Compound & Case & Functional & Remark & Mean ICOHP per F–Nb bond, added F with 3 Nb neighbours [eV] & ICOBI bond index of the F–Nb bonds, averaged over added F with Nb coordination number 3 \\
\hline
initially bare Nb(110), after adsorbing 9.8 F per nm² & 0.92 nm² cell & r²SCAN+rVV10 & from a provisional projection & -2.11 & 0.22 \\